{"formula": "GeSe", "sg": "F-43m", "case": "at 2 GPa", "xc": "RPA@r2SCAN", "enthalpy relative to the rocksalt structure [meV/atom]": 464.8}